According to DFT (PBEsol), monoclinic FeBi2F8 [C2/m] has a lowest optical-branch frequency at the BZ center (negative for an imaginary mode) of 71.74 cm^-1.
According to HSE06+D3, CdN3 [P21/c] (at 8 GPa) has a V/N of 13.0 A^3/atom.